Computed values

Pb2GaFe3 (P6/mmm, No. 191) was studied in MACE-MPA-0 (machine-learned potential), where its modulus of rigidity (Hill average) equals 39.50 GPa, its Young's modulus (Voigt–Reuss–Hill average) equals 103.1 GPa, its stiffness matrix element C11 equals 168.5 GPa, its stiffness matrix element C12 equals 95.01 GPa, its stiffness matrix element C13 equals 39.30 GPa and its stiffness matrix element C33 equals 132.6 GPa.
VHf3C4 (I4/mmm, No. 139) was studied in GGA-PBEsol, where its stiffness matrix element C33 equals 550.2 GPa, its stiffness matrix element C44 equals 171.2 GPa, its Hill-averaged Poisson ratio equals 0.205, its vL (polycrystal) equals 6.639 km s⁻¹, its isotropic aggregate VS equals 4.045 km s⁻¹ and its Debye temperature from elastic constants equals 590.9 K.
AlIn5N6 (Pmm2, No. 25) was studied in HSE, where its computed minimum vertical band gap equals 0.945 eV.
ScSbSe3 (P2_1/m, No. 11) (-2% uniaxial strain along [100]) was studied in PET-OMAD-S+D3(BJ) (machine-learned potential), where its lowest optical-branch frequency at the BZ center (negative for an imaginary mode) equals 55.30 cm^-1.
Ti5VNiPd (Pmm2) (+1.5% biaxial strain in the (100) plane) was studied in PET-OMat-S (machine-learned potential), where its volume equals 15 Å3/atom.
Within HSE, Os2MnV2 (I4mm, No. 107) is found to have a computed electronic band gap of 0.0 eV.
ZnCdTl2F6 (P4/mmm, No. 123) (at 8 GPa) was studied in HSE, where its computed minimum vertical band gap equals 5.161 eV.
Within TM, Co2MnMg (P4/mmm, No. 123) (-0.75% biaxial strain in the (001) plane) is found to have a near-Fermi-level density of states (DOS, window half-width ≈ 0.2 eV) of 0.754 states/eV per atom, a mean Fermi velocity ⟨vF⟩ of 2.329 10⁵ m/s, a spin polarization near the Fermi level of 40.62 %, a largest single-site spin moment (m_max) of 2.096 μ_B, a strain energy Es of 1.030 meV per atom and an average in-plane normal stress (+ tensile, − compressive) of -1.410 GPa.
Within LDA, Pt2ZrS2Te4 (P3m1, No. 156) (+2.25% biaxial strain in the (0001) plane) is found to have a volume of 23 Å3/atom.
TiO2(B) (+0.75% shear strain between [001] and [010]) was studied in LDA, where its strain energy Es equals 0.119 meV per atom and its shear stress component equals 0.441 GPa.
Within optB88-vdW, In3Al2PSb4 (R3m) is found to have a ΔEf of -0.2 eV per atom.
Within WC, Cd2PbRb2Se4 (C2/m, No. 12) is found to have a volume of 30 Å3/atom.